[r²SCAN] orthorhombic W3Ru3Pt2 [Pmmm]: interband ε2 (0.5 eV) = 91, interband ε2 (0.75 eV) = 84, interband ε2 (1 eV) = 67, interband ε2 (1.25 eV) = 51, interband ε2 (1.5 eV) = 45, interband ε2 (2 eV) = 39